Computed values

## Hg2Cd2S3Se (space group P3m1)
SevenNet-l3i5 (machine-learned potential) results
bulk elastic modulus: 49 GPa

## AlSb (aluminum antimonide) (space group Cmcm), ε_[010] = +1.5%, uniaxial
DFT-PBE results
density of electronic states g(E) within roughly 0.2 eV on either side of the Fermi level: 0.415 states/eV per atom
E_strain: 0.338 meV per atom
uniaxial stress σ (positive in tension): 0.300 GPa

## Co3Te4 (space group Fd-3m)
DFT-PBE results
unit-cell edge length a: 10.56 Å
density: 7.756 g/cc
average nearest-neighbor distance ⟨d_NN⟩: 2.463 Å
smallest first-neighbour distance of tellurium: 2.423 Å
maximum distance from Te to its first-shell neighbors: 2.563 Å

## AsSbSe3, two-dimensional (2D) nanosheet
PET-OMat-S+D3(BJ) (machine-learned potential) results
lowest zone-center optical phonon frequency (negative if imaginary): 55.81 cm-1